FeCrSiGe (space group P4/nmm), superlattice with a 1 + 1 repeat | MS-PBEl | net moment 0.5 μB/atom
hafnium zirconium titanium nitride (Hf4ZrTiN2) (space group Cmmm), superlattice with a 2 + 2 repeat | r²SCAN+SOC (remark: doubtful: it includes the strain energy of another functional's geometry) | energy of formation -1.0 eV/atom
silver platinum boride (AgPtB) (space group P-6m2), superlattice with a 2 + 2 repeat | r²SCAN | density 13.01 g/cm³ | mean distance to the nearest neighbour 2.239 Å | lattice constant a 2.982 Å | lattice constant c 10.40 Å | mean distance from Pt to its 3 nearest neighbours 2.191 Å | mean distance from Ag to its 3 nearest neighbours 2.287 Å
sodium zinc iron fluoride (Na2ZnFeF6) (space group C2/m), superlattice with a 1 + 1 repeat | MACE-MPA-0 (machine-learned potential) | shear modulus (Hill average) 19.84 GPa | Young's modulus (Hill average) 52.93 GPa | highest zone-centre vibration of the computed cell 412.3 cm⁻¹ | Poisson's ratio (Hill average) 0.334 | longitudinal speed of sound in a polycrystal 4.614 km/s | transverse speed of sound in a polycrystal 2.305 km/s